At the transition-state theory on rev-vdW-DF2//r2SCAN+rVV10 level, the reaction Ta(NtBu)(NMe2)3 → Ta(NtBu)(NMe2)2* + NMe2* (Ta(NtBu)(NMe2)3 = (tert-butylimido)tris(dimethylamido)tantalum) at a full inhibitor layer of aniline (bound by aniline → C6H6N* + ½ H2; 2.7 per nm²) on bare (110) face of tungsten (10 Pa gas pressure, 1.48 nm² cell) (remark: not checked against measurements; the inhibitors move aside, over an unknown barrier; the product can fall back, so it assumes a further step that takes 1 s; with estimated vibrations) shows a log10 of the net rate per site in s⁻¹ at 150 °C, for this reaction in the absence of competing ones of -17.4, a log10 of the net rate per site in s⁻¹ at 250 °C, for this reaction in the absence of competing ones of -17.7 and a log10 of the net rate per site in s⁻¹ at 350 °C, for this reaction in the absence of competing ones of -17.9.